DFT results

When Fe4Co3Pd (space group Im-3m, no. 229) (+1.5% [111] uniaxial strain) is calculated with SevenNet-l3i5 (machine-learned potential), the energy difference ΔE with respect to the unstrained lattice is 1.698 meV/atom and the longitudinal stress in uniaxial tension (+) or compression (−) is 2.898 GPa.